First-principles data

Ru2Al3 [I4/mmm, #139], Mn at the Al position (MnAl) (next to 6 Al and 8 Ru), 1 out of 15 | AM05 | density of states within about 0.4 eV of the Fermi level: 0.354 states/eV per atom | spin polarisation near the Fermi level: 2.40 % | net spin moment of the cell: 2.789 μB | largest spin moment on one atom: 2.858 μB
Pt2Se3S [P-3m1, #164] | HSE06+D3(BJ) (remark: doubtful: it includes the strain energy of another functional's geometry) | energy of mixing from PtS2 and PtSe2 in the P-3m1 structure: 7.533 meV/atom
YGeS(101) surface [P4/nmm, #129], t_film = 10.3 Å | DFT (r2SCAN) | mean distance to the nearest neighbour: 2.650 Å | distance between the film's outermost nuclei: 9.764 Å | shortest distance between two atoms: 2.483 Å
CsCo2S2 [I4/mmm, #139] | BLYP | net magnetic moment: 0.8 μB/atom
FeCo6Ga5(010) surface [Cmmm, #65], t_film = 6.0 Å | DFT (r2SCAN) (remark: doubtful) | work function: 4.7 eV
Sn2STe [Pmc21, #26], Sb at the Te position (SbTe), 1 out of 8 | DFT (r2SCAN) (remark: doubtful) | substitution energy: 1.2 eV
MoSi2, (101) film, about 12 Å thick | TM | work function: 5.0 eV
LaMn2GeSi [I4mm], (100) surface, 4.0 Å film | DFT (PBEsol) | computed band gap: 0.0 eV
GeSi7C7Sn [Cm, #8], neutral vacant Si site (VSi) (site 4 of 7), 48-atom supercell | DFT (r2SCAN) (remark: doubtful: the result may have an error that comes from the set-up or the analysis) | mean outward shift of the defect site's first shell of neighbours: 0.226 Å
In2PAs(100) surface [Pca21, #29], t_film = 3.6 Å | GAM (remark: doubtful: it includes the strain energy of another functional's geometry) | surface energy: 0.1 J/m2
CaZnIn [Pnma, #62], Si at the In position (SiIn), 1 out of 8 | DFT (r2SCAN) | substitution energy: 0.2 eV
Sn2Ge3SeTe4(11-20) surface [R3m, #160], t_film = 8.7 Å | DFT (PBEsol) | computed smallest direct gap: 0.566 eV
beta-InSe, Ti at the In position (TiIn), 1 out of 16 | rev-vdW-DF2 | substitution energy: 0.1 eV
LiO [P-6m2, #187], neutral vacant Li site (VLi) (site 1 of 2), supercell size: 48 atoms, chemical potential limit: O-rich | SevenNet-0 (machine-learned potential) | formation energy: -0.2 eV
ScNiPt3Au [R3m, #160] | hybrid DFT (HSE06) | computed band gap: 0.0 eV
alpha-TiCu4, Mo at the Ti position (MoTi), 1 out of 6 | DFT (r2SCAN) | lattice constant a: 5.734 Å | lattice constant c: 3.751 Å | mean distance from the doped site to its 12 nearest neighbours: 2.600 Å | change in volume per atom: 0.131 %